NiMg3Sc4 [P4/mmm, No. 123] by r2SCAN → plasma frequency 3.83 eV, rms Fermi velocity 4.00 ×10⁵ m/s, resistivity times mean free path 14.4 ×10⁻¹⁶ Ω m², lowest plasma frequency 2.55 eV, highest plasma frequency 4.33 eV, resistivity times mean free path along best axis 12.0 ×10⁻¹⁶ Ω m²
AlInZnY2 [P21/m, No. 11] by r2SCAN → plasma frequency 2.68 eV, rms Fermi velocity 3.47 ×10⁵ m/s, resistivity times mean free path 25.6 ×10⁻¹⁶ Ω m², lowest plasma frequency 2.13 eV, highest plasma frequency 2.94 eV, resistivity times mean free path along best axis 21.0 ×10⁻¹⁶ Ω m²
As2TeSe6 [C2/m, No. 12] by r2SCAN+rVV10 → plasma frequency 3.71 eV, rms Fermi velocity 5.52 ×10⁵ m/s, resistivity times mean free path 20.3 ×10⁻¹⁶ Ω m², lowest plasma frequency 3.13 eV, highest plasma frequency 3.99 eV, resistivity times mean free path along best axis 18.0 ×10⁻¹⁶ Ω m²
Ag2Co2La5 [Cmce, No. 64] by r2SCAN → plasma frequency 2.18 eV, rms Fermi velocity 2.48 ×10⁵ m/s, resistivity times mean free path 27.6 ×10⁻¹⁶ Ω m², lowest plasma frequency 2.13 eV, highest plasma frequency 2.27 eV, resistivity times mean free path along best axis 25.7 ×10⁻¹⁶ Ω m²
CuMg2Sc [Cmcm, No. 63] by r2SCAN → plasma frequency 3.85 eV, rms Fermi velocity 4.08 ×10⁵ m/s, resistivity times mean free path 14.5 ×10⁻¹⁶ Ω m², lowest plasma frequency 3.80 eV, highest plasma frequency 3.94 eV, resistivity times mean free path along best axis 13.7 ×10⁻¹⁶ Ω m²
MgLa2Ca [Immm, No. 71] by r2SCAN → plasma frequency 2.86 eV, rms Fermi velocity 3.56 ×10⁵ m/s, resistivity times mean free path 22.9 ×10⁻¹⁶ Ω m², lowest plasma frequency 2.48 eV, highest plasma frequency 3.46 eV, resistivity times mean free path along best axis 17.1 ×10⁻¹⁶ Ω m²
Ir3RuLa2Si4 [P-4m2, No. 115] by r2SCAN → plasma frequency 3.51 eV, rms Fermi velocity 5.18 ×10⁵ m/s, resistivity times mean free path 21.5 ×10⁻¹⁶ Ω m², lowest plasma frequency 3.02 eV, highest plasma frequency 4.33 eV, resistivity times mean free path along best axis 15.5 ×10⁻¹⁶ Ω m²
La4ZnTe3 [Cmmm] by r2SCAN+rVV10 → plasma frequency 2.06 eV, rms Fermi velocity 3.39 ×10⁵ m/s, resistivity times mean free path 42.1 ×10⁻¹⁶ Ω m², lowest plasma frequency 1.78 eV, highest plasma frequency 2.52 eV, resistivity times mean free path along best axis 31.3 ×10⁻¹⁶ Ω m²
Ga2Rh3Nb [P4/mmm, No. 123] by r2SCAN → plasma frequency 5.24 eV, rms Fermi velocity 6.81 ×10⁵ m/s, resistivity times mean free path 12.6 ×10⁻¹⁶ Ω m², lowest plasma frequency 4.87 eV, highest plasma frequency 5.42 eV, resistivity times mean free path along best axis 11.3 ×10⁻¹⁶ Ω m²
AlCrIr2 [P4/mmm, No. 123] by r2SCAN → plasma frequency 4.29 eV, rms Fermi velocity 5.56 ×10⁵ m/s, resistivity times mean free path 16.3 ×10⁻¹⁶ Ω m², lowest plasma frequency 3.64 eV, highest plasma frequency 4.58 eV, resistivity times mean free path along best axis 15.4 ×10⁻¹⁶ Ω m²
Zr3Sc2Ge4 [P21/c, No. 14] by r2SCAN → plasma frequency 2.09 eV, rms Fermi velocity 2.38 ×10⁵ m/s, resistivity times mean free path 28.6 ×10⁻¹⁶ Ω m², lowest plasma frequency 1.82 eV, highest plasma frequency 2.35 eV, resistivity times mean free path along best axis 23.1 ×10⁻¹⁶ Ω m²
Sn2Hf2Sc2N [I4/mmm, No. 139] by r2SCAN → plasma frequency 2.83 eV, rms Fermi velocity 3.07 ×10⁵ m/s, resistivity times mean free path 20.5 ×10⁻¹⁶ Ω m², lowest plasma frequency 2.68 eV, highest plasma frequency 2.90 eV, resistivity times mean free path along best axis 19.4 ×10⁻¹⁶ Ω m²
Au2Ag7 [P-62m, No. 189] by r2SCAN → plasma frequency 7.59 eV, rms Fermi velocity 11.9 ×10⁵ m/s, resistivity times mean free path 10.8 ×10⁻¹⁶ Ω m², lowest plasma frequency 7.50 eV, highest plasma frequency 7.79 eV, resistivity times mean free path along best axis 9.52 ×10⁻¹⁶ Ω m²
Y3HfGa12 [P4/mmm] by r2SCAN → plasma frequency 5.59 eV, rms Fermi velocity 8.22 ×10⁵ m/s, resistivity times mean free path 14.3 ×10⁻¹⁶ Ω m², lowest plasma frequency 5.18 eV, highest plasma frequency 5.78 eV, resistivity times mean free path along best axis 13.3 ×10⁻¹⁶ Ω m²
Sc2Co2In [Immm] by r2SCAN → plasma frequency 3.11 eV, rms Fermi velocity 3.13 ×10⁵ m/s, resistivity times mean free path 17.6 ×10⁻¹⁶ Ω m², lowest plasma frequency 2.06 eV, highest plasma frequency 3.94 eV, resistivity times mean free path along best axis 12.0 ×10⁻¹⁶ Ω m²
Zn2Au2YLa2Si4 [Immm, No. 71] by r2SCAN → plasma frequency 3.58 eV, rms Fermi velocity 5.26 ×10⁵ m/s, resistivity times mean free path 21.0 ×10⁻¹⁶ Ω m², lowest plasma frequency 3.05 eV, highest plasma frequency 3.86 eV, resistivity times mean free path along best axis 18.3 ×10⁻¹⁶ Ω m²
AlIn4Mg2Ba [R-3m, No. 166] by r2SCAN → plasma frequency 5.42 eV, rms Fermi velocity 9.25 ×10⁵ m/s, resistivity times mean free path 16.8 ×10⁻¹⁶ Ω m², lowest plasma frequency 2.58 eV, highest plasma frequency 6.38 eV, resistivity times mean free path along best axis 12.5 ×10⁻¹⁶ Ω m²
Sn6Fe6Mg [P6/mmm, No. 191] by r2SCAN → plasma frequency 1.90 eV, rms Fermi velocity 3.38 ×10⁵ m/s, resistivity times mean free path 50.8 ×10⁻¹⁶ Ω m², lowest plasma frequency 1.69 eV, highest plasma frequency 1.99 eV, resistivity times mean free path along best axis 42.6 ×10⁻¹⁶ Ω m²
ScPd5Ga2 [I4/mmm] by r2SCAN → plasma frequency 3.84 eV, rms Fermi velocity 6.17 ×10⁵ m/s, resistivity times mean free path 22.0 ×10⁻¹⁶ Ω m², lowest plasma frequency 3.07 eV, highest plasma frequency 4.17 eV, resistivity times mean free path along best axis 18.5 ×10⁻¹⁶ Ω m²
ZrSc7 [Pmm2, No. 25] by r2SCAN → plasma frequency 2.22 eV, rms Fermi velocity 2.35 ×10⁵ m/s, resistivity times mean free path 25.7 ×10⁻¹⁶ Ω m², lowest plasma frequency 1.97 eV, highest plasma frequency 2.38 eV, resistivity times mean free path along best axis 22.2 ×10⁻¹⁶ Ω m²
TiTaAlC [P-6m2] by r2SCAN → plasma frequency 3.37 eV, rms Fermi velocity 4.37 ×10⁵ m/s, resistivity times mean free path 20.5 ×10⁻¹⁶ Ω m², lowest plasma frequency 2.67 eV, highest plasma frequency 3.68 eV, resistivity times mean free path along best axis 19.2 ×10⁻¹⁶ Ω m²
AlCa2Si3 [Imm2, No. 44] by r2SCAN → plasma frequency 4.17 eV, rms Fermi velocity 7.04 ×10⁵ m/s, resistivity times mean free path 20.6 ×10⁻¹⁶ Ω m², lowest plasma frequency 3.26 eV, highest plasma frequency 5.42 eV, resistivity times mean free path along best axis 12.3 ×10⁻¹⁶ Ω m²
Ir2Cu3Zn3 [Pmmm] by r2SCAN → plasma frequency 5.76 eV, rms Fermi velocity 8.05 ×10⁵ m/s, resistivity times mean free path 12.4 ×10⁻¹⁶ Ω m², lowest plasma frequency 4.24 eV, highest plasma frequency 6.58 eV, resistivity times mean free path along best axis 10.0 ×10⁻¹⁶ Ω m²
In5Cu2La4 [P2/m, No. 10] by r2SCAN → plasma frequency 3.23 eV, rms Fermi velocity 3.66 ×10⁵ m/s, resistivity times mean free path 18.8 ×10⁻¹⁶ Ω m², lowest plasma frequency 2.40 eV, highest plasma frequency 4.16 eV, resistivity times mean free path along best axis 12.0 ×10⁻¹⁶ Ω m²
LaCo13 [Fm-3c] by r2SCAN → plasma frequency 3.23 eV, rms Fermi velocity 2.44 ×10⁵ m/s, resistivity times mean free path 17.4 ×10⁻¹⁶ Ω m², spin polarisation of current 65 %
AuCuLaCa [F-43m, No. 216] by r2SCAN → plasma frequency 4.65 eV, rms Fermi velocity 5.38 ×10⁵ m/s, resistivity times mean free path 12.8 ×10⁻¹⁶ Ω m²
BiCuBa [P63/mmc, No. 194] by r2SCAN+rVV10 → plasma frequency 0.49 eV, rms Fermi velocity 2.89 ×10⁵ m/s, resistivity times mean free path 712 ×10⁻¹⁶ Ω m², lowest plasma frequency 0.28 eV, highest plasma frequency 0.57 eV, resistivity times mean free path along best axis 572 ×10⁻¹⁶ Ω m²
V5Ir [Cmmm] by r2SCAN → plasma frequency 5.20 eV, rms Fermi velocity 4.54 ×10⁵ m/s, resistivity times mean free path 8.82 ×10⁻¹⁶ Ω m², lowest plasma frequency 4.79 eV, highest plasma frequency 5.59 eV, resistivity times mean free path along best axis 7.53 ×10⁻¹⁶ Ω m²
Mg [Im-3m] by r2SCAN → plasma frequency 8.24 eV, rms Fermi velocity 12.3 ×10⁵ m/s, resistivity times mean free path 9.22 ×10⁻¹⁶ Ω m²
Pd2Y2Ge3 [Cmcm, No. 63] by r2SCAN → plasma frequency 2.65 eV, rms Fermi velocity 3.51 ×10⁵ m/s, resistivity times mean free path 27.9 ×10⁻¹⁶ Ω m², lowest plasma frequency 2.10 eV, highest plasma frequency 3.48 eV, resistivity times mean free path along best axis 18.0 ×10⁻¹⁶ Ω m²
Sc6As3SeS2 [C2/m, No. 12] by r2SCAN → plasma frequency 4.34 eV, rms Fermi velocity 6.07 ×10⁵ m/s, resistivity times mean free path 16.6 ×10⁻¹⁶ Ω m², lowest plasma frequency 4.09 eV, highest plasma frequency 4.71 eV, resistivity times mean free path along best axis 14.6 ×10⁻¹⁶ Ω m²
ordered Zr0.5Ti0.5Te2 [C2/m, No. 12] by r2SCAN+rVV10 → plasma frequency 2.16 eV, rms Fermi velocity 4.00 ×10⁵ m/s, resistivity times mean free path 46.3 ×10⁻¹⁶ Ω m², lowest plasma frequency 1.51 eV, highest plasma frequency 2.48 eV, resistivity times mean free path along best axis 35.5 ×10⁻¹⁶ Ω m²